* α-cristobalite SiO2(101) with 4.9 single silanols per nm², C atom (in C10H18HfNO; bonded to 3 H and N; one of 2 alike) of the adsorbed product of the step O-Hf(C5H5)(NMe2)2* + iPrOH → O-Hf(C5H5)(NMe2)(OiPr)* + HNMe2 (earlier: HfCp(NMe2)3 binds at O-H and loses NMe2 as HNMe2), coverage 0.61 per nm²: PBEsol ΔSCF on r2SCAN+rVV10 geometries (remark: its lab check passed, but had no case like this; the product may have lower forms) binding energy E_b of the carbon 1s level with respect to the vacuum level of the surface without adsorbates (calibrated to one measured line) 290.81 eV
* O(2×2)/Ru(0001) surface with hcp-site O at 1/4 ML coverage, C atom (bonded to 2 H and C, and to Ru of the surface; one of 2 alike) of intact adsorbed C2H4, coverage = 0.99/nm2: PBEsol ΔSCF on r2SCAN+rVV10 geometries C 1s XPS peak position on a Fermi-referenced binding-energy scale calibrated with one measured line 283.59 eV